According to r2SCAN+rVV10, the removal of one surface atom as CF2(g) on diamond(111), with one H on each top C atom, after replacing 4.6 H per nm² by F (0.88 nm² cell) (remark: not checked against measurements; an upper bound) has a removal energy (at the easiest site found, with any ligands taken from the surface) of 9.52 eV.
At the RPBE level, TiSi2 [Cmcm] (C49 structure, axes a < c < b, in tension along [001], other stresses relaxed) (remark: past the first instability in r2SCAN) shows a true tensile stress (at 15% tensile strain) of 22.3 GPa, a true tensile stress (at 17.5% tensile strain) of 23.5 GPa, a true tensile stress (at 20% tensile strain) of 24.1 GPa, a true tensile stress (at 21.2% tensile strain) of 23.7 GPa and a true tensile stress (at 22.5% tensile strain) of 4.69 GPa.
At the RPBE//r2SCAN+rVV10 level, the etch step (*Ge)(*GeH)2GeH + Br(g) → (*Ge)(*GeH)2Ge• + HBr(g) (Br• taking H) on Ge(110):H (1 H per top Ge) (supercell cross-section 1.36 nm²) (remark: r2SCAN+rVV10 missed its lab check on barriers; a barrierless path may exist; a higher saddle may lie on the way; a lower path may exist; other bonds change too; semilocal DFT tends to lower or remove radicals' barriers; the etchant has already bound at the start; the saddle covers only part of the step; the saddle may be that of another motion) shows a reverse barrier (from the adsorbed products) of 0.43 eV.
According to r2SCAN meta-GGA, Mg on Si's site next to Ti on Si's site in beta-Si3N4 [P63/m] (charge -1, C1 symmetry, atom: the defect's Mg, with 4 N as neighbours) has an on-site force constant (stiffest axis, with all other atoms held) of 22.1 eV/Å², an on-site force constant (middle axis, with all other atoms held) of 18.2 eV/Å² and an on-site force constant (softest axis, with all other atoms held) of 12.6 eV/Å².
At the LAK with a full core hole on r2SCAN geometries level, an O atom (neighbours Zn at 1.92 Å (which has 5 O), In at 2.14 Å (5 O), In at 2.28 Å (6 O), In at 2.44 Å (5 O)) in a-In–Ga–Zn–O with cation ratio In:Ga:Zn = 3:2:1 (sample 4, generated by quenching, no defect introduced, smeared by 1 eV, energy axis anchored to the peak position measured for ZnO) (remark: such values missed their lab check; a learned potential made the glass) shows an onset of the O K-edge absorption (where the cross-section reaches 0.25 Mb) of 531.67 eV, a centroid of the O K-edge absorption (over 528 to 548 eV) of 538.19 eV, a peak energy of the O K-edge absorption (1st of 4 peaks) of 534.2 eV, a peak energy of the O K-edge absorption (2nd of 4 peaks) of 536.4 eV, a peak energy of the O K-edge absorption (3rd of 4 peaks) of 540.7 eV and a peak energy of the O K-edge absorption (4th of 4 peaks) of 544.6 eV.
At the optB88-vdW//rev-vdW-DF2 level, the reaction Co(tmeda)Cl2* → Co(tmeda)Cl* + Cl* on Si-terminated CoSi2(111) precovered with 6.1 Co per nm² (1.49 nm² cell, tmeda: tetramethylethylenediamine) (remark: the same calculation in rev-vdW-DF2 missed its lab check on clean surfaces' barriers; the saddle has no imaginary mode on a rigid slab) shows an energy of the transition state relative to the gas-phase reactant of -2.62 eV.
According to r2SCAN+rVV10, an ordinary carbon-carbon bond near the boundary between SiO2 and the polar faces of the 4H polytype of SiC (model 4) (1.1 Å into the 4H-SiC from interface 1, the Si face, (0001), of 4H-SiC against SiO2, total charge 0, reaction: C-C + H2S → C-SH + H-C) (remark: one path at one site in one model; an end point may not be fully relaxed; the path dips below its end; not checked against measurements) has a reaction energy (final less initial state) of 1.48 eV.
At the RPBE level, an O vacancy near the SiO2/Al0.25Ga0.75N interface, polar faces of Al0.25Ga0.75N (3.0 Å into the amorphous SiO2 from interface 1, the metal face, (0001), of Al0.25Ga0.75N against SiO2, total charge 0, reaction: Si-Si + H2O → Si-OH + H-Si) (remark: one path at one site in one model; may include a change elsewhere in the stack; not checked against measurements) shows an energy of the initial state relative to the neutral site alone and H2O in the gas of -0.59 eV, an energy of the transition state relative to the neutral site alone and H2O in the gas of 2.47 eV and an energy of the final state relative to the neutral site alone and H2O in the gas of -0.07 eV.
According to HSE06 hybrid DFT, a hydrogen–tantalum defect pair (H(i)–Ta(Hf)) in ordered Hf0.5Zr0.5O2 [No. 7] (total magnetic moment 0 μB for q = 0 and 1 μB for q = -1, metastable configuration at q = -1) has a mass-weighted displacement ΔQ between the charge states (0/-1) of 1.50 amu^½ Å and a largest displacement of an atom between the charge states (0/-1) of 0.11 Å.
At the optB88-vdW//rev-vdW-DF2 level, Ru(CH2CHCHCH2)(PhEt) adsorbed on Ru(0001) precovered with 7.5 H per nm² (1.59 nm² cell, PhEt: ethylbenzene) (remark: the same calculation in rev-vdW-DF2 missed its lab check on clean surfaces; a bond is so stretched that an adsorbate may be little more than its pieces) shows a change in adsorption energy from the clean surface (positive if weaker) of 0.28 eV.
According to harmonic transition-state theory on RPBE//rev-vdW-DF2, the formation of Ni(CH2CHCH2)(CH2CHCH)* and H* from Ni(CH2CHCH2)2* on the Ni/Si-terminated NiSi(111) slab with CH2CHCH2 preadsorbed at a surface density of 1.7 nm⁻² (cell cross-section 1.16 nm^2) (remark: the layer rearranges into a higher form than its reference, and a lower one may exist; may be too fast, as any rise to the separated fragments isn't counted) has a log10 of the forward rate constant in s⁻¹ (200 °C) of 6.4, a log10 of the forward rate constant in s⁻¹ (300 °C) of 7.7, a log10 of the forward rate constant in s⁻¹ (400 °C) of 8.6 and a log10 of the reaction probability per collision from the gas (300 °C, if the layer doesn't block it) of -8.6.
At the r2SCAN meta-GGA level, an interstitial Ga atom in a-SiO2 with an OH:Si ratio of 1:6 (q = +1 e, averaged over the simulation cells) (remark: the glass is a bond-switching model) shows a Bader charge of Ga (at the start of migration) of 1.16 e, a net spin moment (at the start of migration) of 0.0 μB, a distance from Ga to its nearest atom (at the start of migration) of 2.06 Å and a strain energy of the glass (at the start of migration) of 2.49 eV.